Computed values

- the hcp Ru(0001) / 7 O atoms per nm² / hcp Ru(0001) junction, listed from the bottom up, close-packed rows parallel: PBEsol (remark: the same calculation in r2SCAN missed its lab check; an idealized interface; the parted faces rebuild; a lower structure may exist) work of separation (at the weakest cut) 3.69 J/m²